Computed values

crystal	space group	method	transverse elastic wave velocity in the polycrystal [km/s]	Debye temperature derived from elastic moduli [K]
Cs4CrSe2S2	C2	PET-OMat-S (machine-learned potential)	1.210	117.5
Ni2Pt3PdFe3	Cm	EAM (force field)	1.762	255.2
ZnCo2Sc	Cmcm	DFT (PBEsol)	2.951	421.0
Cu2Al4AsPSe4	C222	DFT (r2SCAN)	2.915	347.9